LAK gives Cs2MgI4 in I4/mmm a harmonic mean of the directional hole effective masses of 0.956 m_0.